clean (10-10) surface of AlN, surface N atom (bonded to 3 Al, and to C of the adsorbate; level with the adsorbate-free surface's top heavy atom) beside intact adsorbed C2H4, coverage 1.08 per nm²
functional: r²SCAN+rVV10
shortest bond length N-Al: 1.86 Å
longest bond length N-Al: 1.94 Å
bond length N-C (to the adsorbate): 1.52 Å